crystal & space group & case & functional & result & observed \\
\hline
Ca(OH)2·5H2O & P1 & - & DFT (r2SCAN) & volume per atom 7 Å3/atom & - \\
Ni9Al2O12 & #12 & - & r2SCAN+U & largest atomic magnetic moment 1.65 Bohr magnetons; magnetic polarization J 0.00 T; min(E_non-FM) − E_FM -78 meV per magnetic atom & - \\
LiMn2CuP2 & #115 & - & hybrid DFT (HSE06) & E_f -0.6 eV atom⁻¹ & - \\
FeTiO3 & P-1 & - & r2SCAN+U & density 4.74 g/cm3; E_compound − E_competing phases -15 meV per atom & FeTiO3 (ilmenite, R-3): density 4.79 g/cm³ \\
Rb2CuTaSe4 & Fddd & - & DFT (r2SCAN) & calculated direct band gap 2.14 eV & - \\
BaUO3 & Pm-3m & - & DFT (r2SCAN) & density 7.95 g/cm3; crystal binding energy relative to isolated atoms 6.57 eV atom⁻¹; N(E_F) 0.055 per eV per atom & density 8.25 g/cm³ (cubic perovskite) \\
CsCl-type TiOs & - & - & DFT (r2SCAN) & magnetization M 0.0 μB/atom & - \\
CoNi5Ga & #8 & double counting: fixed, kelvin: 600 & PBEsol+DMFT at 600 K with a fixed double counting & proportion of states on the magnetic ions at the poorer edge of the DMFT band gap, defined as 0 if the gap is absent or set by a broad band 0.0 % & - \\